Calculated properties

| Compound | Symmetry | Functional | Result |
|---|---|---|---|
| RbSrPuCl6 | P-31c | r2SCAN+U | saturation magnetization 0.18 T |
| tetragonal Cu2CoGa | P4/mmm | DFT (r2SCAN) | saturation magnetization 0.42 T; electron spin polarisation at ε_F 30 % |